Calculated properties

| Compound | System | Method | Remark | Result |
|---|---|---|---|---|
| amorphous In-Ga-Zn-O (In:Ga:Zn = 5:1:3) | O atom (bonded to 3 In and 1 Zn; 3.12 Å from the defect) at an O vacancy holding one H (charge +1; as H on metal; the missing O was bonded to 2 In and 2 Zn; nearest metals Zn at 1.8 Å, In at 2.2 Å, In at 2.2 Å, Zn at 2.9 Å and Zn at 3.5 Å) | r2SCAN meta-GGA | such values missed their lab check; a learned potential made the glass | quadrupole coupling C_Q of ¹⁷O -1.61 MHz; field-gradient asymmetry η 0.47 |
| amorphous In-Ga-Zn-O (In:Ga:Zn = 2:1:3) | O atom (bonded to 2 In, 1 Ga and 1 Zn at 1.87 to 2.21 Å), sample 3, generated by quenching, no defect introduced | r2SCAN meta-GGA | such values missed their lab check; a learned potential made the glass; the sign means little, as η is near 1 | quadrupole coupling C_Q of ¹⁷O 1.70 MHz; field-gradient asymmetry η 0.93 |
| amorphous Ga-Zn oxide (Ga:Zn = 1:1) | O atom (bonded to 2 Ga and 1 Zn; 2.68 Å from the defect) at interstitial H (charge -1; as H on metal; nearest metals Ga at 1.6 Å, Zn at 1.7 Å, Zn at 2.7 Å, Ga at 2.7 Å and Ga at 3.2 Å) | HSE06 on r2SCAN geometries | such values missed their lab check; a learned potential made the glass; usually not the lowest form at this charge; includes a lasting rearrangement of the glass | quadrupole coupling C_Q of ¹⁷O 5.77 MHz |
| amorphous oxide of In and Ga in the atomic ratio 2:1 | O atom (bonded to 1 In and 2 Ga; 3.67 Å from the defect) at an O vacancy (charge 0; the missing O was bonded to 1 In and 2 Ga; nearest metals In at 1.5 Å, Ga at 1.9 Å, In at 3.2 Å, Ga at 3.2 Å and Ga at 3.4 Å) | LAK on r2SCAN geometries | such values missed their lab check; a learned potential made the glass; includes a lasting rearrangement of the glass | quadrupole coupling C_Q of ¹⁷O 4.72 MHz |
| amorphous Ga-Zn oxide (Ga:Zn = 5:1) | O atom (bonded to 2 Ga; 2.30 Å from the defect) at an O vacancy holding one H (charge +1; as H on metal; the missing O was bonded to 3 Ga; nearest metals Ga at 1.8 Å, Ga at 2.1 Å, Ga at 2.9 Å, Ga at 3.1 Å and Ga at 3.7 Å) | HSE06 on r2SCAN geometries | such values missed their lab check; a learned potential made the glass; includes a lasting rearrangement of the glass | quadrupole coupling C_Q of ¹⁷O -6.60 MHz |
| amorphous In-Ga-Zn oxide (In:Ga:Zn = 1:3:6) | O atom (bonded to 2 Ga and 1 Zn at 1.85 to 1.94 Å), defect-free, quenched sample 5 | r2SCAN meta-GGA | such values missed their lab check; a learned potential made the glass | quadrupole coupling C_Q of ¹⁷O -3.80 MHz; field-gradient asymmetry η 0.85 |
| amorphous In-Ga-Zn-O (In:Ga:Zn = 2:3:1) | O atom (bonded to 2 In, 1 Ga and 1 Zn; 2.90 Å from the defect) at an O vacancy holding one H (charge +1; as H on metal; the missing O was bonded to 2 In and 2 Ga; nearest metals In at 2.1 Å, Ga at 2.2 Å, Ga at 2.4 Å, In at 2.5 Å and Zn at 2.9 Å) | HSE06 on r2SCAN geometries | such values missed their lab check; a learned potential made the glass | quadrupole coupling C_Q of ¹⁷O 5.99 MHz |
| amorphous In-Ga-Zn oxide (In:Ga:Zn = 10:1:1) | O atom (bonded to 2 In and 1 Ga; 2.79 Å from the defect) at interstitial H (charge -1; as H on metal; nearest metals In at 1.7 Å, In at 2.0 Å, In at 3.1 Å, In at 3.5 Å and Ga at 3.7 Å) | LAK on r2SCAN geometries | such values missed their lab check; a learned potential made the glass; usually not the lowest form at this charge | quadrupole coupling C_Q of ¹⁷O 4.93 MHz |
| amorphous In-Ga-Zn-O (In:Ga:Zn = 1:3:2) | O atom (bonded to 2 Ga and 1 Zn; 2.76 Å from the defect) (the lower in coupling of 2 such) at an O vacancy (charge 0; the missing O was bonded to 1 In and 2 Ga; nearest metals Ga at 1.6 Å, Ga at 1.8 Å, In at 2.5 Å, Ga at 3.0 Å and Zn at 3.2 Å) | HSE06 on r2SCAN geometries | such values missed their lab check; a learned potential made the glass | quadrupole coupling C_Q of ¹⁷O 4.71 MHz |
| amorphous oxide of In and Zn in the atomic ratio 2:1 | O atom (bonded to 2 In and 2 Zn at 2.02 to 2.16 Å), sample 3, generated by quenching, no defect introduced | r2SCAN meta-GGA | such values missed their lab check; a learned potential made the glass; the sign means little, as η is near 1 | quadrupole coupling C_Q of ¹⁷O 2.80 MHz; field-gradient asymmetry η 0.96 |
| amorphous In-Ga-Zn-O (In:Ga:Zn = 1:1:4) | O atom (bonded to 2 In and 2 Zn; 3.45 Å from the defect) at an O vacancy (charge +2; the missing O was bonded to 2 In and 2 Zn; nearest metals Zn at 2.2 Å, Zn at 2.2 Å, Ga at 2.7 Å, In at 2.8 Å and In at 2.9 Å) | HSE06 on r2SCAN geometries | such values missed their lab check; a learned potential made the glass | quadrupole coupling C_Q of ¹⁷O -2.90 MHz |
| amorphous oxide of In and Ga in the atomic ratio 1:5 | O atom (bonded to 1 In and 2 Ga; 3.20 Å from the defect) at an O vacancy (charge +2; the missing O was bonded to 1 In and 2 Ga; nearest metals Ga at 1.7 Å, Ga at 2.3 Å, In at 2.5 Å, Ga at 3.0 Å and Ga at 3.2 Å) | HSE06 on r2SCAN geometries | such values missed their lab check; a learned potential made the glass | quadrupole coupling C_Q of ¹⁷O 4.30 MHz |